Computed values

| Formula | Space group | Theory | Offset of the lowest direct bandgap above the fundamental bandgap (HSE06 hybrid functional with spin–orbit interaction) [eV] | SOC-induced band gap narrowing (HSE06) [eV] |
|---|---|---|---|---|
| Li2MgSnS4 | I-4 | HSE06 with spin-orbit coupling | 0.00 | 0.02 |
| tetragonal BiLaOS2 | - | HSE06 with spin-orbit coupling | 0.00 | 0.58 |
| TaAgRb2S4 | Fddd, no. 70 | HSE06 with spin-orbit coupling | 0.00 | 0.01 |
| PtK2Cl4 | P4/mmm, no. 123 | HSE06 with spin-orbit coupling | 0.03 | 0.19 |
| MgBi2Te4 | R-3m, no. 166 | HSE06 with spin-orbit coupling | 0.00 | 0.88 |
| chalcopyrite CuAlSe2 | I-42d | HSE06 with spin-orbit coupling | 0.00 | 0.04 |